With BEEF-vdW, we obtain for PrNiSb2 (space group #129) (compare: mixture) a BEEF-vdW formation energy of -0.700 eV/atom, a standard deviation σ_BEEF of the formation energy E_f of 0.132 eV/atom, an uncertainty in the energy above the competing-phase mixture of 46 meV per atom and a fraction of ensemble samples in which its formation from the competing phases is energetically favourable of 58 %.